Simulation summary

We ran r2SCAN+rVV10 on Cl7 In1 K2 Mg2 (#139) and found that its average atomic basin volume of potassium from Bader analysis is 21.9 Å³, its average atomic basin volume of magnesium from Bader analysis is 5.3 Å³, its average atomic basin volume of indium from Bader analysis is 28.9 Å³ and its average atomic basin volume of chlorine from Bader analysis is 31.4 Å³.

When Ba1 Bi1 Sb1 (#11) is calculated with r2SCAN+rVV10, the Re(ε) at 633 nm is 9.0 and the imaginary part of the dielectric constant at a wavelength of 633 nm is 18.

We ran DFT (r2SCAN) on In1 Li3 O6 Rh2 (#12) and found that its dNN(Li–O) is 2.03 Å, its dNN(Rh–O) is 2.07 Å and its dNN(In–O) is 2.17 Å.

When La10Ge3Te3 (P-62m) is calculated with DFT (r2SCAN), the average atomic basin volume of lanthanum from Bader analysis is 27.8 Å³, the average atomic basin volume of germanium from Bader analysis is 35.5 Å³ and the average atomic basin volume of tellurium from Bader analysis is 37.4 Å³.

When SrCaZn2Si2 (P-3m1) is calculated with DFT (r2SCAN), the volume-normalised absorption cross-section of a small spherical particle in water over 400–700 nm is 17 μm²/μm³ and the volume-normalised absorption cross-section of a small spherical particle in water over 700–1350 nm is 2.7 μm²/μm³.

We ran r2SCAN+rVV10 shifted to the HSE06 gap on Cs1 Eu2 I6 K1 (#38) and found that its n (E ∥ a, λ = 589 nm) is 1.82, its refractive index nb at 589 nm is 1.81 and its n (E ∥ c, λ = 589 nm) is 1.81.

We ran r2SCAN+U on Ac3Cu2CoO9 (P-3m1) and found that its electric field gradient Vzz at Cu is -4.44 ×10²¹ V/m², its EFG asymmetry parameter η at the Cu site is 0.02, its unsigned quadrupole coupling constant (QCC) of Cu is 23.6 MHz, its maximum copper nuclear quadrupole resonance (NQR) frequency is 11.8 MHz, its electric field gradient Vzz at Co is 10.6 ×10²¹ V/m² and its EFG asymmetry parameter η at the Co site is 0.48.

We ran DFT (r2SCAN) on Bi1 C1 Mg2 Y1 (#123) and found that its electric field gradient Vzz at C is -2.11 ×10²¹ V/m², its EFG asymmetry parameter η at the C site is 0.00, its electric field gradient Vzz at Bi is 17.6 ×10²¹ V/m², its EFG asymmetry parameter η at the Bi site is 0.00, its unsigned quadrupole coupling constant (QCC) of Bi is 179 MHz and its maximum bismuth nuclear quadrupole resonance (NQR) frequency is 29.9 MHz.

When As1 Ru1 Sb1 (#14) is calculated with r2SCAN+SOC, the VB spin splitting is 0.00 meV, the valence-band spin-splitting coefficient α is 0.00 eV Å, the conduction-electron spin splitting is 0.00 meV and the conduction-band spin-splitting constant α is 0.00 eV Å.

When Be1 O6 P2 (#14) is calculated with DFT (r2SCAN), the electric field gradient Vzz at Be is 0.051 ×10²¹ V/m², the EFG asymmetry parameter η at the Be site is 0.99, the unsigned quadrupole coupling constant (QCC) of Be is 0.065 MHz and the maximum beryllium nuclear quadrupole resonance (NQR) frequency is 0.037 MHz.

When Li5 Na2 Sn4 (#166) is calculated with DFT (r2SCAN), the CIELAB lightness L* is 67, the CIE a* is 2, the b* is -7 and the chroma C* is 7.

We ran DFT (r2SCAN) on Cd1 Gd2 Rh2 (#71) and found that its Re(ε) at 633 nm is 2.0 and its imaginary part of the dielectric constant at a wavelength of 633 nm is 16.